Crystal	Space group	Case	Method	Remark	Result	experimental value
2H-molybdenum diselenide	-	zirconium-on-molybdenum substitution, substituted fraction x = 1/8	LDA	doubtful: it includes the strain energy of another functional's geometry	substitution energy -0.40 eV	-
Y2CrPt3Si4	P-4m2	neutral Pt-on-Si antisite (site 1 of 3), 30-atom cell	PBEsol	-	DOS within ~0.4 eV of EF 0.489 states/eV per atom; spin polarization P close to the Fermi level -7.11 %; total spin moment per cell 6.628 Bohr magnetons; maximum local spin moment 2.106 Bohr magnetons	-
V9Cu	Cmmm	-	MACE-MPA-0 (machine-learned potential)	-	softest optical mode frequency at q = 0 (negative if unstable) 31.85 cm-1	-
trigonal In2AuLa3Mg3	P31m, #157	neutral lanthanum vacancy, 27-atom host supercell	HSE06	-	DOS within ~0.4 eV of EF 0.713 states/eV per atom	-
tetragonal Sn2VTa5	P-4m2, #115	manganese-on-vanadium substitution, substituted fraction x = 1/4	r²SCAN	doubtful: the cells may be in different spin or electronic states, so their differences needn't come from the stated change	substitution energy 0.02 eV	-
monoclinic Al2O3 (aluminum oxide)	P21/c, #14	(001) facet, film thickness 10.1 Å	HSE12s	-	calculated bandgap 4.56 eV	bulk Al2O3 (hR10, R-3c): band gap = 8.7 eV (ceramic, >99% purity)
In3SbS6	P21/m	-	rMS-RPBEl	doubtful: it includes the strain energy of another functional's geometry	E_form -0.37 eV atom⁻¹	-
PtNi2CuAl4	Pmmm	Fe substituting for Ni (site 2 of 2), 1 in 8	HSE12s	-	DOS within ~0.4 eV of EF 0.239 states/eV per atom; spin polarization P close to the Fermi level -2.48 %; total spin moment per cell 2.631 Bohr magnetons; maximum local spin moment 2.775 Bohr magnetons	-
Gd2Co2B3C	P1	-	r²SCAN	-	E_form -0.32 eV atom⁻¹	-
tetragonal Ga3Co2Mn	P4/mmm, #123	neutral manganese vacancy, 24-site supercell, all Δμ = 0 relative to the elemental phases	r²SCAN	doubtful	formation enthalpy 0.55 eV	-
FeCoAl2	P4/mmm	Hg substituting for Al, under +2.25% of biaxial strain in the (001) plane, 12.5% Hg	r²SCAN	doubtful	DOS within ~0.4 eV of EF 0.548 states/eV per atom; spin polarization P close to the Fermi level -39.33 %; total spin moment per cell 8.254 Bohr magnetons; maximum local spin moment 2.699 Bohr magnetons	-
fluorite-type platinum dialuminide	-	cadmium-on-aluminum substitution, substituted fraction x = 1/16	r²SCAN	-	lattice constant a 5.934 angstrom; average bond length at the dopant site (4 nearest neighbors) 2.677 angstrom; ΔV/V (per-atom volumes) 1.688 %	-
rhombohedral Bi3TaLi12O16	R3m, #160	-	MACE-MPA-0 (machine-learned potential)	-	E_form -1.90 eV atom⁻¹	-
trigonal Mg2SiO4 (magnesium orthosilicate)	P-3m1, #164	niobium-on-silicon substitution, substituted fraction x = 1/6	mBEEF	doubtful: it includes the strain energy of another functional's geometry	substitution energy 3.13 eV	-
cubic TaTlRa2O6	Fm-3m, #225	(110) facet, film thickness 12.0 Å	PBEsol	-	surface energy γ 1.06 J/m2	-
tetragonal Nb4N3	-	calcium-on-niobium substitution (5-fold site), substituted fraction x = 1/20	r²SCAN	-	lattice constant a 4.418 angstrom; cell length c 8.631 angstrom; average bond length at the dopant site (5 nearest neighbors) 2.291 angstrom; ΔV/V (per-atom volumes) 1.198 %	-